We ran HSE06 on Sn3As2Se3S3 (space group P1, No. 1) and found that its formation energy referenced to the P-3 phases of Sn3As2S6 and Sn3As2Se6 is 0.756 meV atom⁻¹.